formula & symmetry & case & theory & remark & result \\
\hline
In$_{4}$BiSb$_{3}$ & P$\bar{4}$3m & uniaxial ε_[001] = +2.4%, ε$_{⊥}$ = 0 & DFT-PBEsol & - & E(ε) − E(0) 3.359 meV/atom; stress along the uniaxial loading direction (positive for tension) 1.286 GPa \\
MoPd$_{4}$ & I4/m & biaxially strained by +2% in the (001) plane & MEAM (force field) & - & E(ε) − E(0) 5.563 meV/atom; mean in-plane stress σ$_{∥}$ (positive = tensile) 2.818 GPa \\
4H-SiC & P63mc & -1.5% biaxial strain in the (11-20) plane & GFN1-xTB (tight binding) & - & E(ε) − E(0) 7.358 meV/atom; mean in-plane stress σ$_{∥}$ (positive = tensile) -7.060 GPa \\
SeS$_{2}$ (selenium disulfide) & C2 & +1% [010] uniaxial strain & rev-vdW-DF2 & doubtful: it relaxed to a cell whose proportions differ from the given one's by over 8% & E(ε) − E(0) 0.073 meV/atom; stress along the uniaxial loading direction (positive for tension) 0.115 GPa \\
ZrSSe & P3m1 & biaxially strained by +3% in the (0001) plane & vdW-DF & - & E(ε) − E(0) 18.41 meV/atom; mean in-plane stress σ$_{∥}$ (positive = tensile) 3.476 GPa \\
GaAl$_{2}$P$_{2}$Sb & I$\bar{4}$m2 & -2.4% [001] uniaxial strain & DFT-PBEsol & - & E(ε) − E(0) 3.101 meV/atom; stress along the uniaxial loading direction (positive for tension) -1.695 GPa \\
hexagonal gallium nitride & - & biaxially strained by +1% in the (11$\bar{2}$0) plane & GFN1-xTB (tight binding) & - & E(ε) − E(0) 1.592 meV/atom; mean in-plane stress σ$_{∥}$ (positive = tensile) 1.941 GPa \\
NaGeCl$_{3}$ & R3c & biaxially strained by +1.5% in the (0001) plane & DFT (r2SCAN) & - & E(ε) − E(0) 0.612 meV/atom; mean in-plane stress σ$_{∥}$ (positive = tensile) 0.215 GPa \\
KSrRhH$_{6}$ & F$\bar{4}$3m & biaxially strained by +3% in the (110) plane & DFT-PBEsol & - & E(ε) − E(0) 4.550 meV/atom; mean in-plane stress σ$_{∥}$ (positive = tensile) 1.872 GPa \\
WO$_{3}$ (tungsten trioxide) & P$\bar{4}$2$_{1}$m & biaxially strained by -1.5% in the (001) plane & WC & - & E(ε) − E(0) 6.240 meV/atom; mean in-plane stress σ$_{∥}$ (positive = tensile) -4.126 GPa \\
ordered CaTiSn$_{0.5}$Si$_{0.5}$O$_{5}$ & C2 & biaxially strained by +1.5% in the (010) plane & PET-OMAD-S (machine-learned potential) & - & E(ε) − E(0) 3.027 meV/atom; mean in-plane stress σ$_{∥}$ (positive = tensile) 2.586 GPa \\
SnSi5 & I-4m2 & -1.5% uniaxial strain along [001] & DFT-PBEsol & - & E(ε) − E(0) 1.592 meV/atom; stress along the uniaxial loading direction (positive for tension) -1.481 GPa \\
SnPbGe3Si3 & Pm & +1.6% biaxial strain in the (001) plane & SevenNet-0 (machine-learned potential) & - & E(ε) − E(0) 2.748 meV/atom; mean in-plane stress σ$_{∥}$ (positive = tensile) 1.050 GPa \\
wurtzite gallium arsenide & P6$_{3}$mc & biaxially strained by -1.5% in the (11$\bar{2}$0) plane & Tersoff (force field) & - & E(ε) − E(0) 4.350 meV/atom; mean in-plane stress σ$_{∥}$ (positive = tensile) -2.045 GPa \\
NaMg$_{2}$AlS$_{4}$ & I$\bar{4}$2m & biaxially strained by +1.2% in the (100) plane & DFT-PBEsol & - & E(ε) − E(0) 1.193 meV/atom; mean in-plane stress σ$_{∥}$ (positive = tensile) 0.700 GPa \\
tetragonal yttrium oxyfluoride & - & [110], [001] shear strain component = +3% & DFT (r2SCAN) & - & E(ε) − E(0) 1.368 meV/atom; shear stress 1.093 GPa \\
FrRb$_{2}$TaO$_{4}$ & I$\bar{4}$2m & biaxially strained by +1% in the (001) plane & DFT (r2SCAN) & - & E(ε) − E(0) 0.680 meV/atom; mean in-plane stress σ$_{∥}$ (positive = tensile) 0.464 GPa \\
zircon-type bismuth vanadate & - & +1.5% [001] uniaxial strain & DFT (r2SCAN) & - & E(ε) − E(0) 2.055 meV/atom; stress along the uniaxial loading direction (positive for tension) 3.116 GPa \\
ordered Hg$_{0.8}$Cd$_{0.2}$Se$_{0.4}$Te$_{0.6}$ & Imm2 & biaxially strained by -0.5% in the (010) plane & DFT (r2SCAN) & - & E(ε) − E(0) 0.348 meV/atom; mean in-plane stress σ$_{∥}$ (positive = tensile) -0.341 GPa \\
Ag$_{2}$HgSnS$_{4}$ & I$\bar{4}$2m & +1% [001] uniaxial strain & r2SCAN+SOC & - & E(ε) − E(0) 0.211 meV/atom; stress along the uniaxial loading direction (positive for tension) 0.277 GPa \\
ordered Mg$_{0.5}$Zn$_{0.5}$Se$_{0.25}$Te$_{0.75}$ & P$\bar{4}$m2 & [100], [001] shear strain component = +2.25% & PET-OMat-S (machine-learned potential) & - & E(ε) − E(0) 1.043 meV/atom; shear stress 0.488 GPa \\
ordered Ba$_{0.75}$Sr$_{0.25}$C$_{2}$ & C2 & [100], [010] shear strain component = +1.8% & DFT (r2SCAN) & - & E(ε) − E(0) 0.654 meV/atom; shear stress 0.518 GPa \\
SbS2 & C2/m & +0.5% biaxial strain in the (001) plane & r2SCAN+D3(BJ) & - & E(ε) − E(0) 0.335 meV/atom; mean in-plane stress σ$_{∥}$ (positive = tensile) 0.460 GPa \\
Te2Se & R3m & -3% biaxial strain in the (0001) plane & rev-vdW-DF2 & - & E(ε) − E(0) 13.27 meV/atom; mean in-plane stress σ$_{∥}$ (positive = tensile) -2.400 GPa \\
hexagonal yttrium disilicide & - & +2.4% [1$\bar{1}$00] uniaxial strain & DFT (LDA) & doubtful & E(ε) − E(0) -3.892 meV/atom \\
silicon-III & - & -1.2% [111] uniaxial strain & DFT (r2SCAN) & - & E(ε) − E(0) 1.403 meV/atom; stress along the uniaxial loading direction (positive for tension) -2.082 GPa \\
Ba$_{2}$ZnF$_{6}$ & P$\bar{3}$m1 & -0.75% [0001] uniaxial strain & DFT (LDA) & - & E(ε) − E(0) 0.258 meV/atom; stress along the uniaxial loading direction (positive for tension) -0.833 GPa \\
Na$_{4}$RaP$_{2}$ & R$\bar{3}$m & -2% [1$\bar{1}$00] uniaxial strain & PET-MAD-S 1.6+D3(BJ) (machine-learned potential) & - & E(ε) − E(0) 2.071 meV/atom; stress along the uniaxial loading direction (positive for tension) -1.336 GPa \\
TaP (tantalum phosphide) & I4$_{1}$md & biaxially strained by -0.8% in the (001) plane & MACE-MPA-0 (machine-learned potential) & - & E(ε) − E(0) 2.622 meV/atom; mean in-plane stress σ$_{∥}$ (positive = tensile) -3.381 GPa \\
MgCd3S3Se & P3m1 & -1.2% biaxial strain in the (0001) plane & WC & - & E(ε) − E(0) 1.952 meV/atom; mean in-plane stress σ$_{∥}$ (positive = tensile) -1.044 GPa \\
AlB3N4 & P-4m2 & +3% uniaxial strain along [110], other dimensions held & GFN1-xTB (tight binding) & - & E(ε) − E(0) 9.832 meV/atom; stress along the uniaxial loading direction (positive for tension) 14.42 GPa \\
CuBiS2 & Pnma & -1.6% uniaxial strain along [001] & PET-OMat-S+D3(BJ) (machine-learned potential) & - & E(ε) − E(0) 0.948 meV/atom; stress along the uniaxial loading direction (positive for tension) -0.903 GPa \\